First-principles data

Within a mean-field microkinetic model on rev-vdW-DF2 (worse than guessing on published processes), thermal ALD of Rh on Rh(111) from Rh(acac)(cod), then O3, then H2 (doses: 10 Pa for 2 s then 100 Pa for 10 s then 100 Pa for 10 s, with 5 s purges, acac: acetylacetonate, cod: 1,5-cyclooctadiene) (remark: this model missed its lab check; the model has no sink for the precursor's carbon, so any that stays limits growth; no sign that the precursor is stable; the precursor may go on decomposing, so the real window may end far lower; the film may be impure) is found to have a T_max of the ALD window (temperature scan from 50 to 400 °C) of 400 °C.